- the aqueous cleavage of the Si-C bond of Si(OH)3-CH3 (a cluster model of a low-k organosilicate) by water, 6 further explicit waters, in pure water, dissociative path: ωB97M-V/SMD//B3LYP-D4 (remark: this method missed its lab check; no saddle was found, so a constrained structure stands in for it) relative free energy of TS2 at 25 °C (Si-O bond formation, separated reactants taken as zero) 132.0 kJ/mol
- neutral In–As bond hydrolysis in In(OH)₂(H₂O)–AsH₂ (InAs cluster model) in water, etchant at 1 mol/L, no additional explicit waters, hydrolysis path: PBE0-D3(BJ)/SMD//B3LYP-D4 (remark: this method missed its lab check; in ωB97M-V/SMD it lies below a neighboring minimum, so is no barrier from that side; includes the metal's uptake of water; the metal may hold too few waters) ΔG_TS2 relative to the free reactants (In-As breaking, T = 25 °C) 73.9 kJ/mol
- H₃PO₄-assisted attack of water on SiF₃-OHf(OH)₃ (a cluster representing hafnium silicate) that breaks the Si–O bond in aqueous solution, 3 additional explicit water molecules, 1 M etchant, associative mechanism: ωB97M-V/C-PCM//B3LYP-D4 (remark: this method missed its lab check; in ωB97M-V/SMD it lies below a neighboring minimum, so is no barrier from that side; includes the metal's uptake of water; the metal may hold too few waters; forms with a further bridge, which can be much lower, were left out) Gibbs free energy of the second transition state (H transfer) relative to the separated reactants at 25 °C -51.8 kJ/mol, ΔG‡ of TS4 (H transfer) measured from the separated reactants at 25 °C -42.7 kJ/mol
- Ge cluster model Ge(OH)F₂-GeH₃ undergoing Ge-Ge oxidation by peroxyacetic acid in water, explicit solvation by 3 extra waters, 1 molar etchant, oxidation in more than one elementary step: ωB97M-V/SMD//B3LYP-D4 (remark: this method missed its lab check; in ωB97M-V/SMD it lies below a neighboring minimum, so is no barrier from that side) Gibbs free energy of the second transition state (H transfer) relative to the separated reactants at 25 °C 35.9 kJ/mol
- OH⁻-mediated Si–Si scission of SiH₃-SiH₃ (a cluster representing silicon) in aqueous medium, 2 additional explicit water molecules, 1 M etchant, associative mechanism: ωB97M-V/SMD//B3LYP-D4 (remark: this method missed its lab check; in ωB97M-V/SMD it lies below a neighboring minimum, so is no barrier from that side) ΔG_TS2 (Si-Si breaking, T = 25 °C, relative to the free reactants) 24.5 kJ/mol
- the aqueous cleavage of the Ti-O bond of Ti(OH)3-OTi(OH)3 (a cluster model of TiO2) by oxalic acid, 3 further explicit waters, etchant at 1 mol/L, a path on which the metal first binds the new group: LC-ωPBE-D3(BJ)/SMD//B3LYP-D4 (remark: this method missed its lab check; no saddle was found, so a constrained structure stands in for it; includes the metal's uptake of water; the metal may hold too few waters; forms with a further bridge, which can be much lower, were left out) relative free energy of TS2 at 25 °C (Ti-O bond formation, separated reactants taken as zero) -6.9 kJ/mol
- H₃O⁺-mediated hydrolytic cleavage of the Si-O linkage in Si(CH₂CH₂CF₃)(CH₃)₂-OSiH₃, a cluster model for a silylated oxide or low-k dielectric film, in water, 3 additional explicit water molecules, 1 M etchant, associative mechanism: PBE0-D3(BJ)/SMD//B3LYP-D4 (remark: this method missed its lab check; in ωB97M-V/SMD it lies below a neighboring minimum, so is no barrier from that side; probably too high, as the hydronium must stay beside the bond) ΔG_TS2 relative to the free reactants (Si-O breaking, T = 25 °C) 98.9 kJ/mol
- aqueous cleavage of the Si-Ge bond of SiH-Ge at a corner of a ten-atom cage cut from silicon and capped with H, as on a (111) face, with Si elsewhere (a cluster model of SiGe) by water, pure water, 3 explicit water molecules added, via the associative pathway: LC-ωPBE-D3(BJ)/SMD//B3LYP-D4 (remark: this method missed its lab check; no saddle was found, so a constrained structure stands in for it) ΔG_TS2 relative to the free reactants (Si-Ge breaking, T = 25 °C) 140.6 kJ/mol
- aqueous reaction of OH⁻ and N(CH₃)₄⁺ with Si(NHSiH₃)(NH₂)₂-NH₂ (a model cluster for Si3N4) that breaks the Si–N bond, associative reaction path, 1 M etchant as a preformed complex, 3 added explicit waters: LC-ωPBE-D3(BJ)/SMD//B3LYP-D4 (remark: this method missed its lab check; in ωB97M-V/SMD it lies below a neighboring minimum, so is no barrier from that side) Gibbs free energy of the second transition state (H transfer) relative to the separated reactants at 25 °C 31.8 kJ/mol, free energy of the third transition state (Si-N bond breaking) with respect to the isolated reactants at 25 °C 23.7 kJ/mol
- Si-N bond breaking by HF(aq) plus H₃O⁺(aq) in SiCN modeled as a SiF₃-N(CH₃)SiH₃ cluster, associative reaction path, 1 M etchant as a preformed complex, 3 added explicit waters: LC-ωPBE-D3(BJ)/SMD//B3LYP-D4 (remark: this method missed its lab check; in ωB97M-V/SMD it lies below a neighboring minimum, so is no barrier from that side) Gibbs free energy of the second transition state (H transfer) relative to the separated reactants at 25 °C 28.0 kJ/mol
- cleavage of the Si-N bond of Si(NHSiH₃)₂(OH)-NHSiH₃, a silicon nitride model cluster, by H₂O with acetic acid assistance in water, 3 additional explicit water molecules, 1 M etchant, associative mechanism: r²SCAN-D4/SMD//B3LYP-D4 (remark: this method missed its lab check; in ωB97M-V/SMD it lies below a neighboring minimum, so is no barrier from that side) ΔG_TS2 relative to the free reactants (Si-N breaking, T = 25 °C) 23.4 kJ/mol
- the aqueous cleavage of the Si-O bond of Si(OH)3-OSiH3 (a cluster model of SiO2) by H3PO4, no further explicit waters, etchant at 1 mol/L, associative path: ωB97M-V/C-PCM//B3LYP-D4 (remark: this method missed its lab check; in ωB97M-V/SMD it lies below a neighboring minimum, so is no barrier from that side) ΔG_TS2 relative to the free reactants (Si-O breaking, T = 25 °C) 54.3 kJ/mol
- aqueous cleavage of the Si-O bond of Si(CH=CH2)(CH3)2-OSiH3 (a cluster model of a silylated oxide or low-k film) by water (helped by H3PO4), 3 additional explicit water molecules, 1 M etchant, associative mechanism: r²SCAN-D4/SMD//B3LYP-D4 (remark: this method missed its lab check; in ωB97M-V/SMD it lies below a neighboring minimum, so is no barrier from that side) ΔG(separated reactants → TS2) for Si–O bond cleavage with 2 transfers of H at 25 °C 105.6 kJ/mol
- the aqueous cleavage of the Si-Si bond of SiF3-SiF3 (a cluster model of silicon) by HF, 3 further explicit waters, etchant at 1 mol/L, associative path: ωB97M-V/C-PCM//B3LYP-D4 (remark: this method missed its lab check; no saddle was found, so a constrained structure stands in for it) ΔG_TS2 (Si-Si breaking, T = 25 °C, relative to the free reactants) 42.8 kJ/mol
- Ge–O bond cleavage in Ge(OGeH₃)₂(OH)-OGeH₃ (a cluster model of GeO₂) by HF₂⁻ in aqueous solution, 3 additional explicit water molecules, 1 M etchant, associative mechanism: LC-ωPBE-D3(BJ)/SMD//B3LYP-D4 (remark: this method missed its lab check; the vibrations don't confirm a saddle) Gibbs free energy of the second transition state (H transfer) relative to the separated reactants at 25 °C 28.7 kJ/mol
- neutral Ge–Si bond hydrolysis in GeH₂(SiH₃)–SiH₃ (SiGe cluster model) in water, model with 4 extra explicit waters, reacting directly in pure water without forming an adduct: r²SCAN-D4/SMD//B3LYP-D4 (remark: this method missed its lab check; in ωB97M-V/SMD it lies below a neighboring minimum, so is no barrier from that side) Gibbs energy of the Ge–O cleavage/H-transfer transition state TS2 at 25 °C relative to the reactants at infinite separation 172.1 kJ/mol